First-principles data

At the r2SCAN level, the (100) facet of LaRh2P2 in P4/nmm (10.4 Å thick layer) shows a mean nearest-neighbor separation of 2.465 angstrom, a height difference between the highest and lowest nuclei in the film of 8.926 angstrom and a minimum nearest-neighbour distance of 2.275 angstrom. At the PBEsol level, the (110) facet of Heusler UNi2Sn (9.0 Å thick layer) shows a mean nearest-neighbor separation of 2.604 angstrom, a height difference between the highest and lowest nuclei in the film of 7.107 angstrom and a minimum nearest-neighbour distance of 2.554 angstrom. At the PBEsol level, the (110) surface of ZnGaBi in F-43m (13.9 Å film) shows a mean nearest-neighbor separation of 2.761 angstrom, a height difference between the highest and lowest nuclei in the film of 12.20 angstrom and a minimum nearest-neighbour distance of 2.573 angstrom. According to PBEsol, a film with its surfaces parallel to the (10-10) planes of LaRhGa (around 12 Å in thickness, indices relative to the ordered structure's axes, outermost La exchanged for Nd) has a mean nearest-neighbor separation of 2.698 angstrom, a thickness between the outermost atoms of 10.91 angstrom and a shortest interatomic distance between a substituted site and the remainder of the film of 2.828 angstrom. According to r2SCAN, Mn10FeOs in P1 (remark: doubtful) has a mean nearest-neighbor separation of 2.394 angstrom. At the r2SCAN level, the (100) surface of HfAu5 in Cmmm (13.0 Å film) shows a mean nearest-neighbor separation of 2.830 angstrom, a height difference between the highest and lowest nuclei in the film of 11.04 angstrom and a minimum nearest-neighbour distance of 2.803 angstrom. At the PBEsol level, a (100) film of BaZnTiSe4 (about 12 Å thick (on the ordered crystal's own axes), with S for the outermost Se) shows a mean nearest-neighbor separation of 2.487 angstrom, a thickness between the outermost atoms of 10.45 angstrom and a shortest interatomic distance between a substituted site and the remainder of the film of 2.253 angstrom. At the HSE06 level, the (100) facet of CuNb2O6 in P-1 (14.6 Å thick layer) (remark: not the ground state) shows a mean nearest-neighbor separation of 1.849 angstrom, a height difference between the highest and lowest nuclei in the film of 13.05 angstrom and a minimum nearest-neighbour distance of 1.771 angstrom. At the r2SCAN level, the (110) surface of Ag2O3 in Fdd2 (4.0 Å film) shows a mean nearest-neighbor separation of 1.985 angstrom, a height difference between the highest and lowest nuclei in the film of 3.390 angstrom and a minimum nearest-neighbour distance of 1.950 angstrom. According to r2SCAN, the (010) facet of Au4InSn2 in Pbam (10.4 Å thick layer) has a mean nearest-neighbor separation of 2.694 angstrom, a height difference between the highest and lowest nuclei in the film of 9.255 angstrom and a minimum nearest-neighbour distance of 2.633 angstrom. According to r2SCAN, the (10-10) facet of HfPd3Al2 in P-3m1 (11.5 Å thick layer) has a mean nearest-neighbor separation of 2.593 angstrom, a height difference between the highest and lowest nuclei in the film of 10.39 angstrom and a minimum nearest-neighbour distance of 2.484 angstrom. At the HSE06 level, the (110) facet of CuBO2 in I-42d (6.1 Å thick layer) shows a mean nearest-neighbor separation of 1.558 angstrom, a height difference between the highest and lowest nuclei in the film of 5.478 angstrom and a minimum nearest-neighbour distance of 1.334 angstrom. At the PBEsol level, the (110) facet of TaFe in Pm-3m (8.6 Å thick layer) shows a mean nearest-neighbor separation of 2.525 angstrom, a height difference between the highest and lowest nuclei in the film of 6.454 angstrom and a minimum nearest-neighbour distance of 2.440 angstrom. At the PBEsol level, the (110) surface of LaPdGa4 in Cmcm (12.5 Å film) shows a mean nearest-neighbor separation of 2.621 angstrom, a height difference between the highest and lowest nuclei in the film of 11.30 angstrom and a minimum nearest-neighbour distance of 2.418 angstrom. According to r²SCAN+D3(BJ), a two-dimensional (2D) nanosheet of Sn2ZnO3 in Pmn21 (1 ML) has a mean nearest-neighbor separation of 1.999 angstrom, a thickness between the outermost atoms of 4.404 angstrom, a lattice parameter a of 3.377 angstrom and a b-axis length of 9.748 angstrom. At the HSE06 level, the (100) facet of ordered InP0.25As0.75 in Pmn21 (4.3 Å thick layer) shows a mean nearest-neighbor separation of 2.553 angstrom, a height difference between the highest and lowest nuclei in the film of 2.785 angstrom and a minimum nearest-neighbour distance of 2.484 angstrom. At the PBEsol level, the (001) surface of monoclinic LaTaO4 in P21/c (11.5 Å film) shows a mean nearest-neighbor separation of 1.990 angstrom, a height difference between the highest and lowest nuclei in the film of 10.73 angstrom and a minimum nearest-neighbour distance of 1.846 angstrom. According to r2SCAN, the (100) surface of TiNb7 in I4/mmm (9.2 Å film) has a mean nearest-neighbor separation of 2.732 angstrom, a height difference between the highest and lowest nuclei in the film of 6.837 angstrom and a minimum nearest-neighbour distance of 2.700 angstrom. At the r2SCAN level, the (100) facet of Sc4SiSe3 in I4/mmm (13.5 Å thick layer) shows a mean nearest-neighbor separation of 2.658 angstrom, a height difference between the highest and lowest nuclei in the film of 11.26 angstrom and a minimum nearest-neighbour distance of 2.550 angstrom. At the PBEsol level, the (001) facet of YbAuIn2 in Cmcm (3.8 Å thick layer) shows a mean nearest-neighbor separation of 2.907 angstrom, a height difference between the highest and lowest nuclei in the film of 3.065 angstrom and a minimum nearest-neighbour distance of 2.849 angstrom. According to r2SCAN, the (010) facet of Pd5NiGeSi2 in Amm2 (16.9 Å thick layer) has a mean nearest-neighbor separation of 2.382 angstrom, a height difference between the highest and lowest nuclei in the film of 15.26 angstrom and a minimum nearest-neighbour distance of 2.289 angstrom. According to r2SCAN, the (100) surface of MnAl3 in P42/mnm (6.2 Å film) has a mean nearest-neighbor separation of 2.448 angstrom, a height difference between the highest and lowest nuclei in the film of 5.402 angstrom and a minimum nearest-neighbour distance of 2.366 angstrom. At the r2SCAN level, the (110) facet of HfRhNiSn in F-43m (9.0 Å thick layer) shows a mean nearest-neighbor separation of 2.632 angstrom, a height difference between the highest and lowest nuclei in the film of 7.018 angstrom and a minimum nearest-neighbour distance of 2.583 angstrom. According to r2SCAN, the (110) facet of HfTiMoNi in P4mm (9.0 Å thick layer) has a mean nearest-neighbor separation of 2.561 angstrom, a height difference between the highest and lowest nuclei in the film of 6.850 angstrom and a minimum nearest-neighbour distance of 2.505 angstrom. At the r2SCAN level, the (10-10) facet of Sc3Cu4Si2 in P-62m (21.9 Å thick layer) shows a mean nearest-neighbor separation of 2.519 angstrom, a height difference between the highest and lowest nuclei in the film of 20.96 angstrom and a minimum nearest-neighbour distance of 2.422 angstrom. According to r2SCAN, the (010) facet of InPd4Sb3 in Imm2 (11.2 Å thick layer) has a mean nearest-neighbor separation of 2.677 angstrom, a height difference between the highest and lowest nuclei in the film of 11.09 angstrom and a minimum nearest-neighbour distance of 2.595 angstrom. According to HSE06, the (001) facet of scheelite-type BaMoO4 (9.5 Å thick layer) has a mean nearest-neighbor separation of 1.920 angstrom, a height difference between the highest and lowest nuclei in the film of 8.198 angstrom and a minimum nearest-neighbour distance of 1.740 angstrom. According to r2SCAN, the (11-20) surface of InGaO2 in R-3m (7.5 Å film) has a mean nearest-neighbor separation of 1.992 angstrom, a height difference between the highest and lowest nuclei in the film of 6.151 angstrom and a minimum nearest-neighbour distance of 1.831 angstrom. At the HSE06 level, the (010) surface of MgCd3S3Se in Cm (4.1 Å film) shows a mean nearest-neighbor separation of 2.433 angstrom, a height difference between the highest and lowest nuclei in the film of 2.838 angstrom and a minimum nearest-neighbour distance of 2.363 angstrom. According to PBEsol, a film with its surfaces parallel to the (100) planes of Fe3Pt (thickness of about 7 Å, with substitution of the outermost Fe by Mo) has a mean nearest-neighbor separation of 2.527 angstrom, a thickness between the outermost atoms of 5.679 angstrom and a shortest interatomic distance between a substituted site and the remainder of the film of 2.433 angstrom. According to r2SCAN, the (10-11) surface of Ta6Zn7 in R-3m (4.3 Å film) has a mean nearest-neighbor separation of 2.534 angstrom, a height difference between the highest and lowest nuclei in the film of 3.403 angstrom and a minimum nearest-neighbour distance of 2.466 angstrom. According to r2SCAN, the (100) facet of Y2Ni2Cu3 in C2/m (13.2 Å thick layer) has a mean nearest-neighbor separation of 2.535 angstrom, a height difference between the highest and lowest nuclei in the film of 11.46 angstrom and a minimum nearest-neighbour distance of 2.414 angstrom.